crystal  space group  system  method  remark  result
the aqueous cleavage of the Si-Cl bond of SiH3-Cl by acid hydrolysis with H3O⁺  -  3 further explicit waters, etchant at 1 mol/L, associative path  ωB97M-V/C-PCM//B3LYP-D4  this method missed its lab check; probably too high, as the hydronium must stay beside the bond  effective activation Gibbs energy at 25 °C (maximum rise above the lowest preceding minimum, reactants included) 74.3 kJ/mol; common logarithm of the transition-state theory (TST) rate per bond per second in 1 molar etchant at 25 °C -0.2
dicobalt hexacarbonyl tert-butylacetylene adsorbed on W(110), with half a layer of O in threefold hollows (2×1)  -  coverage 0.59 per nm², intact  vdW-DF2  not checked against measurements; a bond of the surface opens  adsorbate binding energy E_b (more negative = stronger binding) 0.10 eV
amorphous InGaZnO4 (cooled at 270 K/ps)  -  Zn atom (neighbours O at 1.80, 1.92 and 2.01 Å; nearest metal Ga at 3.08 Å; 2.19 Å from the defect) at an O vacancy holding one H (charge 0; as H on metal; the missing O was bonded to 2 In and 1 Ga; nearest metals In at 2.0 Å, Zn at 2.2 Å, Zn at 2.6 Å, Zn at 2.7 Å and Ga at 2.9 Å)  r2SCAN meta-GGA  a learned potential made the glass; it may ionize in a larger cell  s contribution to the local spin moment in the PAW sphere 0.000 electrons; p-projected spin density integrated over the atomic PAW sphere 0.003 electrons; local d spin magnetization in the PAW sphere 0.008 electrons
one C atom replacing one Si atom 4.5 Å under the Si-terminated (111) face of CoSi₂  -  -  rev-vdW-DF2  this method missed its lab check on pure metals; the thin clean slab is slightly more stable with its upper planes slid; a whole plane shifted sideways, so it may depend on the slab's size; in this small cell a structure with slid planes lies lower; reference state: a whole plane shifted sideways, so it may depend on the slab's size  E_seg (vs. equivalent site 6.1 Å deep, negative when this site is preferred) -0.16 eV
As grain-boundary diffusion in fcc Cu along the Σ5 (210)[001] symmetric tilt boundary  -  -  RPBE  the same calculation in r2SCAN missed its lab check  relative energy of substitutional As, referenced to the most stable As state there 0.00 eV; energy of the As_Cu–V_Cu pair relative to the most stable As state there 0.34 eV; ΔE of the As interstitial or interstitialcy vs. the most stable As configuration there 0.28 eV
wurtzite GaN doped with 33.3% Gd on the cation sites  -  (0001) film, in-plane biaxial strain 0%, a single quasi-random Ga₃₂Gd₁₆N₄₈ configuration  r2SCAN+rVV10  this method missed its lab check  optical dielectric constant normal to the c-axis 6.27; optical dielectric constant along the c-axis 6.29
the reaction Mo(CH2CHCH2)Cp(CO)2* → MoCp(CO)2* + CH2CHCH2* on Mo(321)  -  -  RPBE//rev-vdW-DF2  the barrier may be far too high, as the path may not begin at the reactant's lowest pose; no saddle was found on the path  peak energy of the proposed reaction pathway with respect to the adsorbed reactant 0.26 eV; top of the proposed energy profile, with the gas-phase reactant as the zero of energy -2.09 eV
coherently strained Ta on Al(111)  -  2 ML  r2SCAN+rVV10  -  E_vac − E_F 5.28 eV; closest film–substrate contact to Al, first film layer 2.85 Å; magnitude of the topmost atomic layer's Hirshfeld magnetic moment per atom (spin only) 0.00 μ_B; surface d-band center vs. E_F, top layer 1.17 eV
Ga₂O₃ with an amorphous structure  -  Ga atom (neighbours O at 1.82, 1.83, 1.87 and 1.88 Å; nearest metal Ga at 2.90 Å; 4.58 Å from the defect) at an O vacancy holding one H (charge 0; as H on metal; the missing O was bonded to 4 Ga; nearest metals Ga at 1.6 Å, Ga at 2.0 Å, Ga at 2.2 Å, Ga at 2.2 Å and Ga at 3.3 Å)  LAK on r2SCAN geometries  not checked against measurements; a learned potential made the glass; it may ionize in a larger cell; the isotropic part lacks core polarization; this form is never the stable one in HSE06  Fermi contact term of the ⁶⁹Ga nucleus 98.0 MHz; ⁶⁹Ga principal HFCC (smallest in magnitude) 93.0 MHz; ⁶⁹Ga hyperfine tensor eigenvalue of second-largest magnitude 94.0 MHz; ⁶⁹Ga hyperfine tensor eigenvalue of greatest magnitude 106 MHz
interstitially incorporated nitrogen in a W(001)/Hf₀.₅Zr₀.₅O₂ (orthorhombic)/W(001) trilayer  -  separation of 1.5 Å from the electrode's top atomic plane facing interface 1, areal concentration 7.5×10¹³ cm⁻²  DFT (PBEsol)  one site in one model; not checked against measurements  formation energy with the electron reservoir at the electrode Fermi level and N₂ molecules as the atomic reservoir -2.57 eV
polar orthorhombic (Pca21) ZrO2 with In on 3.12% of the cation sites and Nb on 3.12% of the cation sites  -  stress-free, one quasi-random Zr30InNbO64 cell, single domain, axis 1 the long one and 3 along the polarization as counted from fluorite  r2SCAN meta-GGA  not checked against measurements  piezoelectric strain constant d33 -1.9 pm/V; piezoelectric strain constant d31 -5.1 pm/V; piezoelectric strain constant d32 -2.9 pm/V; piezoelectric strain constant d15 -4.2 pm/V; piezoelectric strain constant d24 8.8 pm/V; film piezoelectric modulus d33,f under substrate clamping, along c -4.10 pm/V
the reaction RuO* → Ru* + O* on Ru/Si-terminated CsCl-type RuSi(110)  -  -  rev-vdW-DF2  -  d(Ru–O) at the transition state for the bond being cleaved 2.50 Å; imaginary frequency of the transition state (magnitude, rigid slab) 88 cm^-1; q_ads(TS), net Bader charge -1.76 e; ΔZPE‡ (forward) -0.02 eV
the gas-phase dissociative ionization e⁻ + S2Cl2 → SSCl + Cl⁺ + 2 e⁻  -  parent molecule: disulfur dichloride  r2SCAN-D4//ωB97X-D3(BJ)  not checked against measurements  thermochemical reaction threshold ΔE(0 K) 15.16 eV
In-Ga-Zn oxide (amorphous, 1:3:2 metal atomic ratio)  -  Ga atom (bonded to 4 O at 1.82 to 1.89 Å) (the 3rd highest in coupling of 3 such), undefected host, quenched structure no. 1  r2SCAN meta-GGA  such values missed their lab check; a learned potential made the glass  quadrupole interaction constant C_Q of the ⁷¹Ga nucleus 16.7 MHz; EFG tensor asymmetry 0.41
Si(100) 2×1 with both atoms of every dimer bearing one Cl  -  etch step (*Ge)(*Si)SiCl2 → the surface without it + SiCl2(g) (SiCl2 leaving; once the site has reacted with 1 Cl2; Ge in place of one of the site's Si neighbours), 1.18 nm² surface cell  HSE06-D3(BJ)//r2SCAN+rVV10  r2SCAN+rVV10 missed its lab check on desorption; includes the strain of a crowded layer  reaction energy including product desorption 1.67 eV
beta-Si₃N₄ (0001) surface, 6.0 NH₂/nm² + 6.0 NH/nm²  -  reaction N-BCl2* + NH3 → N-BCl(NH2)* + HCl (co-reactant's ligand exchange; following N-H* + BCl3 → N-BCl2* + HCl; the grafted B is bonded to one NH of the surface), 1.50 nm² surface cell  transition-state theory on ωB97M-V//r2SCAN+rVV10 with a CCSD(T) cluster correction  r2SCAN+rVV10 missed its lab check on barriers; the products lie above the transition state  log k (base 10, s⁻¹) referenced to the adsorbed state, T = 400 °C 9.9
model ruthenium native oxide, disordered RuO₂ on Ru(0001), OH density 3.8 per nm²  -  acetic acid adsorbed, 1.57 nm² supercell, gas pressure 10 Pa  transition-state theory on r2SCAN+rVV10  not checked against measurements; one patch of a glass that a learned potential made  log10 θ_mol,eq (fractional, non-reactive) at 250 °C -0.1
gas-phase reaction MoOF4 + SiH(OSiH3)3 → MoO(Si(OSiH3)3)F3 + HF  -  second reactant: a molecular model of a hydride; surface modeled: silica  PBE0-D3(BJ)//ωB97X-D3(BJ)  not checked against measurements; another of the model's groups binds in the highest saddle, which may lie too low  ΔH‡(298 K) relative to separated reactants on the singlet surface 149.0 kJ/mol
AlMe2Cl adsorbed on hydroxylated wurtzite ZnO(10-10), with 3.0 terminal OH, 3.0 bridging OH and 3.0 H2O per nm²  -  coverage 0.75 per nm², intact  ωB97M-V//r2SCAN+rVV10  not checked against measurements; counts from the monomer, though the vapour can be largely dimers; a bond of the surface opens  adsorbate binding energy E_b (more negative = stronger binding) -2.05 eV
N vacancy near the interface of Si₃N₄ deposited on the polar faces of GaN  -  5.1 Å into amorphous Si₃N₄ from interface 1 (Ga face, (0001), of GaN), site bonded to 3 Si  TASK  one site in one model; includes a wider rearrangement of the stack; the same calculation in HSE06 missed its lab check  effective correlation energy U for defect charge q = 0 0.51 eV
c-CCHCHCHCHCH/Ir(111)  -  -  r2SCAN+rVV10//rev-vdW-DF2  the same calculation in rev-vdW-DF2 missed its lab check  formation energy (reference species: CH₄(g), H₂(g)) 5.63 eV
bilayer of a-HfO₂ on top of a-SiO₂  -  O atom (bonded to 3 Hf at 2.04 to 2.11 Å; 4.2 Å from the defect's centre; 1.6 Å into the amorphous HfO2 from the interface) at interstitial H (charge +1; 4.6 Å into the amorphous HfO2 from the interface) in a stack  r2SCAN ΔSCF on HSE06 geometries  atoms' shifts narrowly missed their lab check; one small model of the interface  O 1s core-electron binding energy shift (ΔCEBE), zeroed at the interior average of the amorphous HfO₂ film without the defect 0.78 eV
gaseous MoCp(allyl)(CO)2⁻  -  rearranged, anion of: (allyl)dicarbonyl(cyclopentadienyl)molybdenum  ωB97M-V//ωB97X-D3(BJ)  -  GS spin multiplicity 2
copper dialuminide  I4/mcm, #140  interstitial oxygen, energetically preferred site, O with 4 neighboring Al, referenced to O₂ gas  PBEsol on rescaled r2SCAN geometries  not checked against measurements  solution energy without ZPE correction -3.75 eV; solution energy E_sol with r²SCAN ZPE -3.72 eV